Calculated properties

Formula, Space group, System, Method, Remark, Result, lab value
K₇Mo₃O₁₃, "P-1, triclinic", -, r2SCAN+U, the magnetic order is undecided, largest atomic moment 0.92 μB; magnetisation 0.03 T; lead of parallel spins over the best other order 0.0 meV per magnetic atom, -
NaSr₂CrO₄(SO₄)(OH), "P3₁21, trigonal", -, DFT-PBEsol, -, formation energy -2.16 eV/atom, -
MgTi₂B₆, "C2/m, monoclinic", -, DFT-PBEsol, -, calculated band gap 0.00 eV, -
Ga₄O₅, "C2/c, monoclinic", -, DFT-HSE06, -, volume 14.4 Å³/atom, -
CrAl₂C₂, "C2, monoclinic", (210) surface, DFT-r2SCAN, -, work function 4.11 eV, -
Ca₃AlN₃, "P2₁/c, monoclinic", -, r2SCAN+rVV10, -, formation energy -1.26 eV/atom, -
ScCu₂Ga, "P4/mmm, tetragonal", -, DFT-r2SCAN, -, formation energy -0.19 eV/atom, -
calcite-type SrCO₃, -, -, DFT-r2SCAN, -, bulk modulus 69 GPa, "SrCO3 (strontianite, Pnma): bulk modulus = 58 GPa (isothermal, pressure derivative assumed 4, DAC compression)"
Ba2Rh2In, C2/c, -, DFT-r2SCAN, -, formation energy -0.42 eV/atom, -
NaGdPd₁₄S₁₆, "C2, monoclinic", (011) surface, DFT-r2SCAN, -, surface energy 0.83 J/m2, -
Ca₆Cd₂As₂S₅, "Cmmm, orthorhombic", -, DFT-r2SCAN, -, formation energy -1.76 eV/atom, -
Ir₂Si, "P4/nmm, tetragonal", -, DFT-r2SCAN, -, magnetic moment 0.00 μB/atom, -
Sr₄Th₃Sn₂As₈, "R-3m, rhombohedral", -, r2SCAN+rVV10, -, density 6.39 g/cm³; energy above competing phases 1 meV/atom; cohesive energy 4.76 eV/atom, -
Rb2Mg3Mo6O16, P-3m1, -, DFT-r2SCAN, -, shear modulus 48 GPa; Young's modulus 127 GPa, -
Ti₁₆NiPt₁₆Ge₁₆, "I-43m, cubic", -, DFT-HSE06, -, calculated band gap 1.22 eV, -
La₁₆Ti₁₅ReGe₁₆, "I-42m, tetragonal", -, DFT-PBEsol, -, formation energy -0.64 eV/atom, -
V₃O₇, "Cc, monoclinic", -, r2SCAN+rVV10, -, bulk modulus 150 GPa, -
Cd₂GeS₄, "I-4, tetragonal", -, HSE06+D3, -, formation energy -0.60 eV/atom, -
PtTi₉O₂₀, "P2₁2₁2, orthorhombic", -, DFT-r2SCAN, -, density 5.09 g/cm³; energy above competing phases 16 meV/atom; cohesive energy 6.53 eV/atom, -
CeZr₅N₈, "Pmn2₁, orthorhombic", -, DFT-r2SCAN, -, volume 13.0 Å³/atom, -
ZnAl₂TiN₄, "Pc, monoclinic", -, DFT-r2SCAN, -, bulk modulus 191 GPa, -
Fe₄CoSiB₂, "I4/mcm, tetragonal", -, DFT-r2SCAN, -, density 7.10 g/cm³; energy above competing phases 82 meV/atom; cohesive energy 5.28 eV/atom; states at Fermi level 0.73 per eV per atom, -
CaAl₃, "P6₃/mmc, hexagonal", (11-20) surface, DFT-r2SCAN, -, work function 3.67 eV, -
KCo4Al2As2, P4/mmm, -, DFT-r2SCAN, -, mean surface energy of the equilibrium shape 0.80 J/m²; share of the equilibrium shape on its main form of face 54 %; flatness of the equilibrium shape 2.75; elongation of the equilibrium shape 1; formation energy of a 5 nm particle -0.207 eV per atom, -